Simulation summary

Formula  Symmetry  Functional  Result
KNaLi2Be4P4  C2/m, monoclinic  PBEsol  GH 39.44 GPa; isotropic Young's modulus in the Voigt–Reuss–Hill (VRH) scheme 94.57 GPa; largest normal-mode wavenumber at the simulation cell's Brillouin-zone center 671.8 1/cm; mixing energy relative to NaLiBe2P2 and KLiBe2P2 in the P-3m1 structure 10.12 meV atom⁻¹; VRH Poisson's ratio 0.199; longitudinal wave velocity of the polycrystalline aggregate 7.167 km s⁻¹
B4AsBi3  I-42m, tetragonal  PET-OMAD-S (machine-learned potential)  GH 54.47 GPa; isotropic Young's modulus in the Voigt–Reuss–Hill (VRH) scheme 135.3 GPa; stiffness matrix element C11 139.7 GPa; stiffness matrix element C12 60.67 GPa; stiffness matrix element C13 62.21 GPa; stiffness matrix element C33 136.7 GPa
Mo4GaGe  P4/mmm, tetragonal  MACE-MPA-0 (machine-learned potential)  GH 78.33 GPa; isotropic Young's modulus in the Voigt–Reuss–Hill (VRH) scheme 210.2 GPa; stiffness matrix element C11 295.1 GPa; stiffness matrix element C12 180.0 GPa; stiffness matrix element C13 185.1 GPa; stiffness matrix element C33 307.8 GPa
Cs3Rb3Au4I2  C2/m, monoclinic  PBEsol  GH 4.61 GPa; isotropic Young's modulus in the Voigt–Reuss–Hill (VRH) scheme 12.03 GPa; largest normal-mode wavenumber at the simulation cell's Brillouin-zone center 96.69 1/cm; mixing energy relative to Cs3Au2I and Rb3Au2I in the Immm structure 1.829 meV atom⁻¹; VRH Poisson's ratio 0.305; longitudinal wave velocity of the polycrystalline aggregate 1.797 km s⁻¹